Calculated properties

DFT-PBEsol gives Hf2CoAl3 (Cmmm, No. 65) (in the Ti2CoAl3 lattice) a DOS within ~0.2 eV of EF of 0.729 states/eV per atom.
DFT (LDA) gives Ag4Al (R-3m, No. 166) (in the Ag4Sn lattice) a DOS within ~0.2 eV of EF of 0.290 states/eV per atom.